Simulation summary

the gas-phase reaction TaOCl3 → TaOCl2 + Cl by a collision-limit estimate on ωB97M-V//PBE0-D3(BJ) (remark: not checked against measurements) => maximum possible log10 k∞ at 200 °C, k∞ in s⁻¹ -34.1, maximum possible log10 k∞ at 300 °C, k∞ in s⁻¹ -25.2, maximum possible log10 k∞ at 400 °C, k∞ in s⁻¹ -18.9
gas-phase reaction SiCl2(C2H4) → SiCl2 + C2H4 by a collision-limit estimate on r2SCAN-D4//PBE0-D3(BJ) (remark: not checked against measurements) => maximum possible log10 k∞ at 200 °C, k∞ in s⁻¹ 5.6, maximum possible log10 k∞ at 300 °C, k∞ in s⁻¹ 7.8, maximum possible log10 k∞ at 400 °C, k∞ in s⁻¹ 9.3
gas-phase reaction GeMe3(NH2) → GeMe2(NH2) + Me by a collision-limit estimate on r2SCAN-D4//PBE0-D3(BJ) (remark: not checked against measurements) => maximum possible log10 k∞ at 200 °C, k∞ in s⁻¹ -14.5, maximum possible log10 k∞ at 300 °C, k∞ in s⁻¹ -8.8, maximum possible log10 k∞ at 400 °C, k∞ in s⁻¹ -4.8
gas-phase reaction In(acac)3 → In(acac)2 + acac, acac: acetylacetonato by a collision-limit estimate on PBE0-D3(BJ) (remark: not checked against measurements) => maximum possible log10 k∞ at 200 °C, k∞ in s⁻¹ -17.7, maximum possible log10 k∞ at 300 °C, k∞ in s⁻¹ -10.8, maximum possible log10 k∞ at 400 °C, k∞ in s⁻¹ -5.9
the gas-phase reaction WCl5(AsH3) → WCl5 + AsH3 by a collision-limit estimate on PBE0-D3(BJ) (remark: not checked against measurements; spin-orbit coupling is treated only roughly) => maximum possible log10 k∞ at 200 °C, k∞ in s⁻¹ 11.1, maximum possible log10 k∞ at 300 °C, k∞ in s⁻¹ 12.1, maximum possible log10 k∞ at 400 °C, k∞ in s⁻¹ 12.8
gas-phase reaction Te(NHMe)2 → Te(NHMe) + NHMe by a collision-limit estimate on ωB97M-V//PBE0-D3(BJ) (remark: not checked against measurements) => maximum possible log10 k∞ at 200 °C, k∞ in s⁻¹ -2.6, maximum possible log10 k∞ at 300 °C, k∞ in s⁻¹ 1.2, maximum possible log10 k∞ at 400 °C, k∞ in s⁻¹ 3.8
gas-phase reaction SnMe2(OH)2 → SnMe(OH)2 + Me by a collision-limit estimate on r2SCAN-D4//PBE0-D3(BJ) (remark: not checked against measurements) => maximum possible log10 k∞ at 200 °C, k∞ in s⁻¹ -9.6, maximum possible log10 k∞ at 300 °C, k∞ in s⁻¹ -4.7, maximum possible log10 k∞ at 400 °C, k∞ in s⁻¹ -1.3
gas-phase reaction [Bi(OSiMe3)3]2 → 2 Bi(OSiMe3)3 by a collision-limit estimate on r2SCAN-D4//PBE0-D3(BJ) (remark: not checked against measurements) => maximum possible log10 k∞ at 200 °C, k∞ in s⁻¹ 11.9